Simulation summary

Ga6Au4K(1 0 5) surface (space group I4/mmm, #139) / r²SCAN / electron work function 3.81 eV
MnFeSi2 (space group P21), (102) surface / r²SCAN / electron work function 4.46 eV
NbTiHf2N4(01-18) surface (space group R-3m, #166) / r²SCAN / electron work function 2.37 eV
TaBe3 (space group R-3m), (01-12) surface / r²SCAN / electron work function 4.21 eV
CuAl2-type NiTa2(0 0 1) surface, spin-restricted / r²SCAN / electron work function 4.33 eV
ReOsGaAl2Si (space group C2), (10-1) surface / r²SCAN / electron work function 4.56 eV
TcMo2VU8(0 0 1) surface (space group Pmmm, #47) / DFT-LDA / electron work function 4.34 eV
Ca3NdCu2Al2O10 (space group P21), (100) surface / r²SCAN / electron work function 5.41 eV